Computed values

Formula, Space group, System, Theory, Remark, Isotropic ¹⁷O hyperfine coupling a [MHz], Axial ¹⁷O hyperfine coupling b (A∥ = a + 2b) [MHz]
α-quartz SiO2, P3221, "Al on Si's site next to N on O's site, charge 0, spin 1, about C1 symmetry, nucleus: O with 2 Si at 1.59 to 1.63 Å, 2.72 Å from the atom with the most spin", r²SCAN on HSE06 geometries, in a test radical the isotropic part was over 25% off the all-electron value, -3.02, -1.25
HfO2, Pca21, "O_i center, charge +1, spin 1/2, about C1 symmetry, nucleus: O with 1 O at 1.32 Å and 3 Hf at 2.15 to 2.85 Å, part of the defect, 1.32 Å from the atom with the most spin", r²SCAN on HSE06 geometries, this charge is never the stable one; the electron may be partly the host's own; in a test radical the isotropic part was over 25% off the all-electron value, -41.0, -57.4